Calculated properties

According to BLYP, Co2NiAl3 (No. 123) has an average DOS within approximately ±0.4 eV of the Fermi level of 0.533 states/eV per atom.